Calculated properties

Task: estimate the DFT (PBEsol) result for a film, in (110) orientation, of In (≈15-Å-thick layer).
Answer: density of states within about 0.2 eV of the Fermi level 0.443 states/eV per atom

Task: estimate the DFT (PBE) result for the (010) surface of Ni2GeSi (space group Pmc21) (17.2 Å film).
Answer: density of states within about 0.2 eV of the Fermi level 0.441 states/eV per atom

Task: estimate the DFT (PBE) result for the Au(001) surface (t_film = 10.4 Å).
Answer: density of states within about 0.2 eV of the Fermi level 0.304 states/eV per atom

Q: What does DFT (PBEsol) give for cubic Li2AgGe (space group Fm-3m, no. 225)?
A: The density of states within about 0.2 eV of the Fermi level is 0.293 states/eV per atom and the mean Fermi velocity is 10.09 10⁵ m/s.

Q: What does DFT (PBE) give for the Pt2Mo-type VNi2(100) surface (t_film = 6.2 Å)?
A: The density of states within about 0.2 eV of the Fermi level is 1.161 states/eV per atom.

Q: What does DFT-LDA give for the Heusler Ni2MnSn(110) surface (space group Fm-3m, no. 225) (t_film = 8.4 Å)?
A: The density of states within about 0.2 eV of the Fermi level is 0.689 states/eV per atom, the spin polarisation near the Fermi level is -26.92 % and the largest spin moment on one atom is 3.653 μB.

Q: What does WC give for the 4H hexagonal Ag(0001) surface (t_film = 7.0 Å) (remark: doubtful: the k-mesh, or the interpolation on it, may be too coarse)?
A: The density of states within about 0.2 eV of the Fermi level is 0.310 states/eV per atom.

Task: estimate the DFT (r2SCAN) result for the tetragonal SrSnP(100) surface (space group P4/nmm, no. 129) (t_film = 4.3 Å).
Answer: density of states within about 0.2 eV of the Fermi level 0.310 states/eV per atom